First-principles data

TiRh2Si in I4/mmm, (100) surface, 3.9 Å film by GGA-PBEsol -> electronic DOS in a window of about ±0.2 eV centered on the Fermi energy 0.951 states/eV per atom
V3B2 in P4/mbm, No. 127, Sc_V (12-fold site), on 1 of 18 sublattice sites by LDA -> electronic DOS in a window of about ±0.4 eV centered on the Fermi energy 0.482 states/eV per atom
MoNb10(001) slab in C2/m, No. 12, 12.3 Å thick layer by SG4 -> electronic DOS in a window of about ±0.2 eV centered on the Fermi energy 1.225 states/eV per atom
LaBiO3 in R-3 by HSE -> theoretical largest gap near EF 4.283 eV, theoretical gap between the highest occupied and lowest unoccupied levels 4.283 eV
Cs4CaF5 in I4/m, (001) surface, 9.0 Å film by r²SCAN -> electronic DOS in a window of about ±0.2 eV centered on the Fermi energy 0.289 states/eV per atom
MnNi14Sn in P4/mmm, neutral O interstitial, 32-atom cell by HSE (remark: doubtful: the cells may be in different spin or electronic states, so their differences needn't come from the stated change) -> total spin moment ms of the cell 28.06 μB, maximum spin magnetic moment on a single atom 3.890 μB
PtNi3Co4W4Ti4 in Immm, No. 71 by MACE-MPA-0 (machine-learned potential) -> E_form -0.17 eV atom⁻¹
HfZrGe2 in R-3m, neutral Hf-on-Zr antisite, 28-atom cell, from the pure elements by r²SCAN -> E_f 0.35 eV
NiCO5 in P1, No. 1, 2D sheet, thickness 1 layer by rVV10 (remark: doubtful: the run may have ended in a false, metastable or unconverged electronic or spin state) -> E_vac − E_VBM 6.95 eV
ditantalum silicide in I4/mcm, No. 140 by LDA -> electronic DOS in a window of about ±0.4 eV centered on the Fermi energy 0.602 states/eV per atom
AlCuIrMg in F-43m, No. 216, Ru_Ir, on 1 of 8 sublattice sites by HSE (remark: doubtful: it includes the strain energy of another functional's geometry) -> substitution energy E_sub 0.75 eV
Ni11PdPtFe3 in Pmm2, No. 25, Al_Fe (site 1 of 3), on 1 of 6 sublattice sites by r²SCAN -> lattice parameter a 3.573 Å, cell length b 7.158 Å, lattice constant c 7.157 Å, doped-site bond distance d_avg, averaged over the 12 nearest neighbours 2.553 Å, lattice volume change on a per-atom basis 0.113 %
Sn2CdZnCu4S8 in C2, No. 5 by PET-MAD-S 1.6 (machine-learned potential) -> polycrystalline transverse sound velocity 2.342 km s⁻¹, ΘD (elastic) 285.7 K
Cu2MgO3 in Pmmn, No. 59, As_O (4-fold site), on 1 of 24 sublattice sites by SevenNet-l3i5 (machine-learned potential) -> substitution energy E_sub 4.76 eV
YNiCuSi2 in I-4m2, neutral Cu-on-Ni antisite, 25-atom cell by GGA-PBEsol -> electronic DOS in a window of about ±0.4 eV centered on the Fermi energy 0.363 states/eV per atom
Pd2Ti3(110) slab in P4/mmm, No. 123, 4.0 Å thick layer by GGA-PBEsol -> vacuum work function 4.07 eV